Simulation summary

Cd3ZnSTe3 in R3m; HSE; mean atomic volume: 31 A^3/atom
K2SnCl2I4 in No. 12; GGA-PBEsol; CBM effective mass: 0.39 m_e